one Ir adatom at the triangular-microfaceted B step of the Pt(111) surface | transition-state theory on RPBE with PBEsol's prefactor (remark: the same calculation in r2SCAN+rVV10 missed its lab check on barriers; functionals disagree on its spin) | rate per path of hopping along the step's foot (25 °C) 6.6 s⁻¹ | rate per path of hopping along the step's foot (100 °C) 1300 s⁻¹ | rate per path of hopping along the step's foot (250 °C) 530000 s⁻¹ | rate per path of hopping along the step's foot (400 °C) 1.5e+07 s⁻¹
H adatom on Rh(111) with a preadsorbed methylcyclopentadienyl coverage of 2.5 nm⁻², surface cell area 1.57 nm² | rev-vdW-DF2 | shortest bond from adsorbate H to surface Rh 1.82 Å
the reaction W(C6H6)* → W* + C6H6* on W(110) | r²SCAN+rVV10//rev-vdW-DF2 (remark: the same calculation in rev-vdW-DF2 missed its lab check; an adsorbate's ring lies on the surface, and has nearly left its metal) | activation barrier from the adsorbed reactant 0.52 eV
near-interface Ti_Si in the Si4O5N2/Si(001) system, a-Si4O5N2 side, 1.5 Å from interface 2, local coordination 1 N + 3 O | DFT-HSE06 (remark: one site in one model) | net spin moment (charge state 0) 0.00 μB | length of the Ti atom's shortest bond, to O (charge state 0) 1.749 Å | intrinsic atomic orbital (IAO) charge of the Ti atom (charge state 0) 1.51 e
interstitial Mo in amorphous Y2Si2O7, in charge state +5, EF = (E_VBM + E_CBM)/2, averaged over the most favourable site per cell | PBEsol on r²SCAN geometries (remark: not checked against measurements; a learned potential made the glass) | solution energy (against bulk Mo) 4.99 eV | solution energy (against a free Mo atom) -2.13 eV
RhAl (space group Pm-3m), Ar trapped at a vacancy of Al, Ar next to 8 Rh and 6 Al | DFT-r2SCAN | vibrational energy ħω of Ar in the fixed host (lowest of three modes) 31 meV | vibrational energy ħω of Ar in the fixed host (middle of three modes) 31 meV | vibrational energy ħω of Ar in the fixed host (highest of three modes) 31 meV
bare alpha-quartz SiO2 (0001) with bridging-oxygen (siloxane) termination, reaction ZrCl4 → ZrCl3* + Cl* (dissociative adsorption), 1.44 nm² supercell | RPBE//r²SCAN+rVV10 (remark: not checked against measurements) | adsorption energy before reaction (negative if bound) 0.25 eV | reaction energy (from the separated reactants to the product, at the best site found) 4.76 eV
amorphous In-Ga oxide (In:Ga = 2:1), In atom (bonded to 5 O; 3.21 Å from the defect) at interstitial H (charge -1; as a hydroxyl; nearest metals Ga at 2.4 Å, In at 2.7 Å, In at 2.8 Å, Ga at 2.8 Å and In at 3.0 Å) | DFT-r2SCAN (remark: not checked against measurements; a learned potential made the glass; it may ionize in a larger cell; metals trap two of the electrons, and in HSE06 such forms are almost never as stable as charge +1; without the cell's charged background, about 0.2 eV higher per unit of positive charge; with the core hole its sign may differ) | initial-state In 1s binding-energy shift (relative to its element's mean in the defect-free film) 0.04 eV | initial-state In 1s binding-energy shift (relative to the same atom without the defect) 0.00 eV
wurtzite BeO (space group P63mc), Gd on Be's site | r²SCAN with HSE06 band edges (remark: the host's gap may be too narrow; the carriers may be the host's own; this method missed its lab check; 4f levels left out) | transition level above valence band (+1/0) 7.81 eV | transition level below conduction band (+1/0) 1.76 eV
additional O atom in a-Zr41Si11N48, averaged over cells, tunneling neglected | r²SCAN + harmonic transition-state theory (remark: not checked against measurements; a most stable site has a host atom moved to another place, and a lower one may have been missed; the glass itself settled at a site, which makes this unsure; leaves out a cell with no converged saddle; for H in metallic glasses such barriers are mostly above the measured ones; a learned potential made the glass; may be off by several orders of magnitude) | log10 of the diffusivity in m²/s (25 °C) -50.7 | log10 of the diffusivity in m²/s (100 °C) -41.8 | log10 of the diffusivity in m²/s (400 °C) -26.1
Si2N2O (space group Cmc21), P on Si's site next to P on Si's site, charge -1, spin 1/2, about C1 symmetry, nucleus: O with 1 P at 1.62 Å and 1 Si at 1.64 Å, 1.62 Å from the atom with the most spin | DFT-HSE06 (remark: this charge is never the stable one) | principal ¹⁷O hyperfine value (smallest in size) -0.14 MHz | principal ¹⁷O hyperfine value (middle in size) -2.52 MHz | principal ¹⁷O hyperfine value (largest in size) -43.0 MHz | core-polarization part of the isotropic ¹⁷O hyperfine coupling 11.0 MHz
PSG with a 1:8 P:Si atomic ratio (modeled as Si32P4O74), reaction Si-O + CH3OH → Si-OCH3 + H-O of one molecule with one Si-O bond, attack at the Si of one SiO4 unit, 1.61 Å bond taken as typical, leaving O shared by 2 Si with a bridging angle of 162° | transition-state theory on r²SCAN+rVV10 (remark: not checked against measurements; the glass is a bond-switching model; no tunnelling or back reaction) | log10 of the prefactor in s⁻¹ (including the zero-point term, 25 °C) 12.1 | log10 of the rate constant in s⁻¹ (once the molecule is beside the bond, 400 °C) -3.8 | log10 of the rate per bond in s⁻¹ (in equilibrium with the gas at 1 bar, 400 °C) -7.8 | log10 of the prefactor in s⁻¹ (including the zero-point term, 400 °C) 11.6 | log10 of the rate constant in s⁻¹ (once the molecule is beside the bond, 900 °C) 2.5 | log10 of the rate per bond in s⁻¹ (in equilibrium with the gas at 1 bar, 900 °C) -2.7
AlSc (space group Pm-3m), La atom occupying a Sc lattice site, element-rich limits at μi = μi(pure element) or where a vacancy formation energy reaches zero, other compounds neglected | DFT-r2SCAN (remark: not checked against measurements; may not be converged with the cell's size) | solution energy (Sc-rich, La from bulk La) 0.95 eV | solution energy (Al-rich, La from bulk La) -0.03 eV
clean Ag(111), ordered monolayer of the alkyne C14H26 (R-C≡CH → RCC* + ½ H2, R = dodecyl), molecules packed at 3.97 per nm², 2 to a cell | r²SCAN+rVV10 on rev-vdW-DF2 geometries (remark: this kind of calculation missed its lab check; such changes were mostly too negative) | change in work function on coating -1.35 eV
initially bare Mo(110), then modified (added H: 4.8 per nm²), recoil ejection of MoH from the surface, kick along the outward normal to the group MoH as a whole with ligands that it shared with its neighbours, which has 10 Mo-Mo, 1 Mo-H and 2 H-Mo bonds to the surface and whose Mo lies 1.10 Å below the highest atom, 0.84 nm² cell at 0 K, one trajectory after a recoil of 7.958 eV, the departing fragment being the kicked atoms with any ligands that hung on them, less any that have broken away | r²SCAN molecular dynamics | force pulling the departing fragment back (at 13.99 fs) 3.06 eV/Å | force pulling the departing fragment back (at 27.19 fs) 2.11 eV/Å | force pulling the departing fragment back (at 44.79 fs) 2.70 eV/Å | force pulling the departing fragment back (at 62.39 fs) 2.37 eV/Å | force pulling the departing fragment back (at 84.39 fs) 1.90 eV/Å | force pulling the departing fragment back (at 110.79 fs) 1.33 eV/Å
reaction SiCl* → Cl* + Si* on Si-terminated tetragonal WSi2(112) precovered with 12.1 O per nm², surface cell area 1.24 nm² | harmonic transition-state theory on rev-vdW-DF2 (remark: this method missed its lab check on clean surfaces' barriers; the surface itself rearranges; the layer rearranges into a higher form than its reference, and a lower one may exist; an adsorbed state may be short-lived; the barrier may be far too high, as the path may not begin at the reactant's lowest pose; the saddle has no imaginary mode on a rigid slab; may include a further rebuilding of the surface) | log10 of the forward rate constant in s⁻¹ (200 °C) 7.0 | log10 of the forward rate constant in s⁻¹ (300 °C) 8.0 | log10 of the forward rate constant in s⁻¹ (400 °C) 8.6
Si3Ge (space group P-4m2) in which Cd replaces 6.25% of the Ge atoms (7.5×10²⁰ cm⁻³), non-SOC calculation, ordered alloy host at its undoped r2SCAN lattice constants, periodic neutral impurity array | DFT-r2SCAN (remark: not checked against measurements; its carriers are neither clearly free nor bound) | energy of the conduction valley at 0.33 of the way from Γ to Z relative to the band edge (undoped host) 0.189 eV | change on doping in the energy of the conduction valley at 0.33 of the way from Γ to Z relative to the band edge -0.024 eV
β-Si3N4(0001) with surface densities of 6.0 nm⁻² for NH2 and 6.0 nm⁻² for NH, loss peak (mostly the antisymmetric N-H stretch of weakly hydrogen-bonded NH2 bonded to Si) in the infrared difference spectrum (after less before, reacting groups only, field normal to the surface, 20 cm-1 line width) of the step N-H* + RuCp2 → N-Ru(C5H5)* + CpH, cell area 1.5 nm² | r²SCAN+rVV10 (remark: not checked against measurements; the product may have lower forms) | infrared intensity lost (per cell, as that of one line of the same height) 4.2 km/mol
C vacancy with added H near the interface of SiO2 on the polar faces of 4H-SiC, depth 3.8 Å in the 4H-SiC, SiO2 on Si-face (0001), interface 1 | DFT-HSE06 (remark: one site in one model) | net spin moment (charge state +3) 0.00 μB | length of the H atom's shortest bond, to Si (charge state +3) 1.679 Å | intrinsic atomic orbital (IAO) charge of the H atom (charge state +3) -0.20 e
SiF3-BH3⁻ Si-B bond cleaved by HF2⁻ in water (cluster model of boron-doped silicon), explicit solvation by 3 further H2O, 1 mol dm⁻³ etchant, by an associative mechanism | ωB97M-V/C-PCM//B3LYP-D4 (remark: this method missed its lab check; continuum solvation is poor at so high a charge) | Gibbs energy barrier at 25 °C (largest rise from the reactants or any minimum reached first) 117.7 kJ/mol | log10 of the Eyring rate per bond in s⁻¹ (25 °C, 1 mol/L of etchant) -7.8
step in which adsorbed IrF6 and adsorbed Si react to give adsorbed IrF5 and adsorbed SiF on Ir(100) | harmonic transition-state theory on rev-vdW-DF2 (remark: this method missed its lab check on barriers; the path may rise further; only an estimate, as no saddle converged) | log10 of the forward rate constant in s⁻¹ (200 °C, per site at unit coverages) 11.1 | log10 of the forward rate constant in s⁻¹ (300 °C, per site at unit coverages) 11.3 | log10 of the forward rate constant in s⁻¹ (400 °C, per site at unit coverages) 11.5 | log10 of the backward rate constant in s⁻¹ (300 °C, per site at unit coverages) -16.1
vanadium(III) nitride (space group P-6m2), vacancy-assisted Nb migration, on the V sublattice, in a pair with one V vacancy | PBEsol on r²SCAN geometries (remark: not checked against measurements) | solute-vacancy binding energy (positive if they attract) 0.64 eV
amorphous In-Ga-Zn oxide (In:Ga:Zn = 2:1:2), O atom (bonded to 1 Ga and 3 Zn; 3.21 Å from the defect) at interstitial H (charge +1; as a hydroxyl; nearest metals Ga at 2.4 Å, Zn at 2.4 Å, Ga at 2.9 Å, Zn at 3.0 Å and In at 3.3 Å) | DFT-r2SCAN (remark: not checked against measurements; a learned potential made the glass; without the cell's charged background, about 0.2 eV higher per unit of positive charge; with the core hole its sign may differ) | initial-state O 1s binding-energy shift (relative to its element's mean in the defect-free film) 0.47 eV | initial-state O 1s binding-energy shift (relative to the same atom without the defect) -0.02 eV
bilayer of a-Al2O3 on top of a-SiO2, O atom (bonded to 3 Al at 1.75 to 2.00 Å; 2.4 Å from the defect's centre; 3.0 Å into the amorphous Al2O3 from the interface) at an O vacancy with added 2 H (charge +4; 1.4 Å into the amorphous Al2O3 from the interface) in a stack | PBEsol ΔSCF on HSE06 geometries (remark: atoms' shifts narrowly missed their lab check; one small model of the interface; includes a wider rearrangement of the stack; an unsure alignment; the passivant doesn't stay bonded at the defect) | core-level O 1s binding-energy shift (relative to the same atom without the defect) 2.09 eV | initial-state part of the O 1s shift (relative to the same atom without the defect) 2.08 eV | final-state (screening) part of the O 1s shift (relative to the same atom without the defect) 0.01 eV
RuSi (space group Pm-3m), Pt on Si's site | RPBE on r²SCAN geometries (remark: not checked against measurements) | solution energy (against bulk Pt and bulk Si) 2.18 eV
monoclinic zirconium(IV) oxide (space group P21/c), Tc atom occupying a Zr lattice site, spin-polarized, total moment 2 μB at charge state +1 and 3 μB at charge state 0 | DD-r²SCAN + one-dimensional multiphonon theory with HSE06 coupling (remark: the host also self-traps holes; from an extrapolated curve; depends on where the coupling is taken; such values missed their lab check badly, and real capture can be far faster) | direct multiphonon capture cross-section at 300 K (hole capture at charge 0) 1.6e-17 cm²
CH3CH(CH3)CH3* → CH3CH(CH2)CH3* + H* step on the (001) face of Al/Cu-terminated η2-CuAl, indexed with b < c < a | harmonic transition-state theory on RPBE//rev-vdW-DF2 | log10 of the backward rate constant in s⁻¹ (300 °C, per site at unit coverages) 0.5 | log10 of the reaction probability per collision from the gas (300 °C) -18.0
one N atom on freestanding graphene with a di-vacancy | r²SCAN+rVV10 (remark: barely checked against measurements) | binding energy (at its deepest site, against the free atom, positive if bound) 7.19 eV | energy relative to ½ N2 (at its deepest site) -2.41 eV | energy relative to an adatom on the pristine sheet (at its deepest site) -6.73 eV
gaseous CoCl2(OH), name: dichloro(hydroxo)cobalt | r²SCAN-D4//ωB97X-D3(BJ) (remark: not checked against measurements; this method's vertical and adiabatic electronic energies are in an impossible order, so at least one is poor) | vertical ionization energy 10.39 eV | adiabatic ionization energy (the cation is rearranged) 11.32 eV
wurtzite gallium mononitride (space group P63mc), Mn atom occupying a Ga lattice site next to a Mg atom occupying a Ga lattice site, charge 0, spin 3/2, about Cs symmetry, nucleus: Ga with 4 N at 1.94 to 1.95 Å, 3.22 Å from the atom with the most spin, mean of 2 alike | r²SCAN on HSE06 geometries (remark: the isotropic part lacks core polarization; in a test radical the isotropic part was over 25% off the all-electron value) | isotropic ⁶⁹Ga hyperfine coupling a 22.5 MHz | axial ⁶⁹Ga hyperfine coupling b (A∥ = a + 2b) 1.74 MHz
Al2O3 on (0001) Al0.25Ga0.75N, Al atom (bonded to 5 O at 1.78 to 1.89 Å; 1.7 Å from the defect's centre; 4.2 Å into the amorphous Al2O3 from the interface at the Ga face (0001) of Al0.25Ga0.75N) at an O vacancy (charge +2; 2.7 Å into the amorphous Al2O3 from the interface at the Ga face (0001) of Al0.25Ga0.75N) in a stack | PBEsol ΔSCF on HSE06 geometries (remark: atoms' shifts narrowly missed their lab check; one small model of the interface; the glass has partly ordered; the frozen core made Al's shifts 12% off in test molecules) | core-level Al 2p binding-energy shift (relative to the same atom without the defect) 1.38 eV | initial-state part of the Al 2p shift (relative to the same atom without the defect) 1.37 eV | final-state (screening) part of the Al 2p shift (relative to the same atom without the defect) 0.01 eV
Au monomer on monolayer WS2 | DFT-PBEsol (remark: the same calculation in r2SCAN+rVV10 missed its lab check on metal adatoms) | adsorption energy from the free atom (negative if bound) -0.914 eV